Computed values

Hf(NMe2)4 adsorbed on hydroxylated monoclinic HfO2(-111), with 2.3 terminal OH, 2.3 bridging OH and 2.3 H2O per nm², coverage 0.76 per nm², intact by r2SCAN+rVV10 (remark: at best metastable, as a reacted form is lower in r2SCAN+rVV10; a bond of the surface opens) -> shortest N(adsorbate)-Hf(surface) bond length 2.40 angstrom, shortest Hf(adsorbate)-O(surface) bond length 2.34 angstrom, largest Δr(Hf–N) upon adsorption 0.191 angstrom, largest Δr(C–N) upon adsorption 0.032 angstrom, largest Δr(C–H) upon adsorption 0.011 angstrom